First-principles data

When gold on the silicon site (Au(Si)) in 3C-silicon carbide (F-43m) (neutral charge state, spin moment 3 μB, defect density 1×10²⁰ cm⁻³) is calculated with r2SCAN + T-matrix and Boltzmann transport (remark: this method missed its lab check; leaves out scattering by the defect's spin or reorientation), the phonon thermal conductivity degradation (T = 300 K) is 66 % and the additional thermal resistivity at 300 K is 3.8 m K/kW.